Compound & Functional & Interfacial distance [Å] \\
\hline
Au(001) bonded to β-YF3-structured YF$_3$(001) & r²SCAN+rVV10 & 2.29 \\
Rh(001) bonded to TiO$_2$(001) (brookite type) & r²SCAN+rVV10 & 1.81 \\
NiAl(110) bonded to rhombohedral oxyfluoride-structured YOF(0001) & r²SCAN+rVV10 & 2.07 \\
Ag(001) on LaInO3(010) (orthorhombic perovskite structure) & r²SCAN+rVV10 & 1.53 \\
CuAu(101) bonded to scheelite-structured SrMoO$_4$(001) & r²SCAN+rVV10 & 2.38 \\
Au(111) bonded to Hf-terminated orthorhombic perovskite-structured SrHfO$_3$(010) & r²SCAN+rVV10 & 2.39 \\
Cu(111) bonded to rock salt-structured CaO(110) & r²SCAN+rVV10 & 2.30 \\
Pd(001) bonded to Hf-terminated orthorhombic perovskite-structured SrHfO$_3$(101) & r²SCAN+rVV10 & 2.10 \\
Ni(111) bonded to fluorite-structured CaF$_2$(111) & r²SCAN+rVV10 & 2.24 \\
Ir(111) bonded to bismite-structured Bi$_2$O$_3$($\bar{1}$01) & r²SCAN+rVV10 & 2.03 \\
TiN(001) bonded to TiO$_2$(101) (anatase type) & r²SCAN+rVV10 & 1.97 \\
W(110) bonded to X1 oxyorthosilicate-structured La$_2$SiO$_5$($\bar{1}$01) & r²SCAN+rVV10 & 1.82 \\
Pd(001) bonded to ZrO$_2$($\bar{1}$11) (baddeleyite type) & r²SCAN+rVV10 & 1.57 \\
W(110) bonded to scheelite-structured LiYF$_4$(101) & r²SCAN+rVV10 & 2.21 \\
Au(111) bonded to ZrO$_2$(101) (tetragonal zirconia type) & r²SCAN+rVV10 & 2.51 \\
Al(111) bonded to Mg-terminated cubic perovskite-structured KMgF$_3$(001) & r²SCAN+rVV10 & 2.45 \\